Simulation summary

According to HSE06+D3(BJ), CdI4V (space group C2/m) has an electron effective mass of 0.43 m_0.
According to SCAN+rVV10, C3V4 (space group Cmmm) has a volume per atom of 9.8 Å³/atom.
At the r²SCAN+D3(BJ) level, CdGeSeTe (space group P3m1) shows an electronic density of states near the Fermi level (within about 0.2 eV) of 0.322 states/eV per atom.
At the DFT-r2SCAN level, CdMg2O4Zn (space group Cm) (biaxially strained by -0.5% in the (001) plane) shows a wavenumber of the lowest-lying optical phonon at the Brillouin zone centre (negative if imaginary) of 72.57 cm^-1, an orientationally averaged electronic relative permittivity ε_r,∞ of 3.644 and an orientationally averaged refractive index in the long-wavelength limit of 1.909.
At the DFT-PBEsol level, ordered Sn0.125Si0.875 (space group Amm2) (+2.25% uniaxial deformation along [001]) shows a wavenumber of the lowest-lying optical phonon at the Brillouin zone centre (negative if imaginary) of 57.63 cm^-1, an average κ_L at 300 K of 38.27 W/(m K) and a mean κ_lat of the monoisotopic crystal at T = 300 K of 41.73 W/(m K).
At the DFT (LDA) level, Hf6Ir2Mn3Ni (space group Immm) shows a net magnetic moment μ of 0.00 Bohr magnetons per atom.
At the DFT-HSE06 level, CNRu2W2 (space group I-4m2) shows a theoretical electronic band gap of 0.00 eV.
At the HSE12s level, Mo4TaTi (space group Cmmm) shows an electronic density of states near the Fermi level (within about 0.2 eV) of 0.466 states/eV per atom.